PbGeO2 [P4mm] was studied in DFT (LDA), where its bulk modulus B equals 54 GPa.
InGaAlN3 [Cc] was studied in PET-OMAD-S (machine-learned potential), where its formation enthalpy equals -0.70 eV atom⁻¹.
Within PBE+D3(BJ), GaAlNAs [P3m1] is found to have a DOS near E_F (about ±0.4 eV) of 0.107 states/eV per atom.
Within DFT (r2SCAN), Ni3Sb [Pm-3m] is found to have a bulk modulus B of 187 GPa.
Within SevenNet-l3i5 (machine-learned potential), TaVS5 [I4mm] (at 2 GPa) is found to have an atomic volume of 30.7 Å^3/atom.
BaAl2HfO6 [P4/mmm] was studied in DFT (r2SCAN) (remark: doubtful), where its hole effective mass (harmonic mean over directions) equals 2.205 mₑ.
TiSi [Cmmm] (-1% uniaxial strain along [100]) was studied in DFT-PBE, where its a equals 3.621 Å, its unit-cell edge length b equals 4.220 Å, its unit cell dimension c equals 3.817 Å, its calculated density equals 4.325 g/cc, its avg. NN distance r_NN equals 2.631 Å and its shortest bond length from Ti to its first coordination sphere equals 2.631 Å. Experiment gives unstrained TiSi (orthorhombic, Pnma) a density of 4.34 g/cm³ (printed as specific gravity).
Within DFT-PBEsol, Pb3HfZr2O9 [P3m1] is found to have a Debye temperature Θ_D from the average sound velocity of 355.7 K.